When tellurium incorporated on the phosphorus sublattice in trigonal Al₃NPAs (P3m1) (sublattice concentration 1/4) is calculated with DFT-LDA (remark: doubtful: it includes the strain energy of another functional's geometry), the ΔE_sub is 1.5 eV.